TiN (titanium mononitride), +1.5% axial strain in the [110] direction by r2SCAN meta-GGA → density of states within about 0.2 eV of the Fermi level 0.400 states/eV per atom, mean Fermi velocity 7.384 10⁵ m/s
GeCSi6 (R3, No. 146), -3% biaxial strain in (0001), no Poisson relaxation by DFT (PBE) → density of states within about 0.2 eV of the Fermi level 0.161 states/eV per atom, energy relative to the unstrained cell 21.37 meV/atom, mean in-plane stress, positive in tension -7.291 GPa
RuLaBa2Se6 (R-3, No. 148), under 1.5 GPa pressure by DFT (PBE) → density of states within about 0.2 eV of the Fermi level 0.723 states/eV per atom, spin polarisation near the Fermi level -41.36 %
NiMo3Ti2 (P3m1, No. 156) by DFT (PBEsol) → density of states within about 0.2 eV of the Fermi level 1.164 states/eV per atom
SnZrSe4 (P2/m, No. 10), at the lattice parameters of ZrPtSe4 by DFT-LDA → density of states within about 0.2 eV of the Fermi level 0.162 states/eV per atom
GaY3P4 (Pm-3m, No. 221) by DFT (PBEsol) (remark: doubtful) → density of states within about 0.2 eV of the Fermi level 0.298 states/eV per atom
cubic MoBaO3, biaxial ε∥ = -2%, (110) plane by AM05 (remark: doubtful: the k-mesh, or the interpolation on it, may be too coarse) → density of states within about 0.2 eV of the Fermi level 0.358 states/eV per atom
Al2Zr5C3 (R-3m, No. 166), uniaxially strained by +3% along [11-20], zero transverse strain by r2SCAN meta-GGA → density of states within about 0.2 eV of the Fermi level 0.276 states/eV per atom, energy relative to the unstrained cell 13.48 meV/atom, uniaxial stress, positive in tension 8.384 GPa